According to r²SCAN, Pt6Ge2Si (space group No. 174) has a density of states within about 0.2 eV of the Fermi level of 0.187 states/eV per atom.
At the GGA-PBE level, ordered Ta0.5Nb0.5N (space group No. 25) ((010) in-plane biaxial strain of +1%) (remark: doubtful) shows a density of states within about 0.2 eV of the Fermi level of 0.055 states/eV per atom.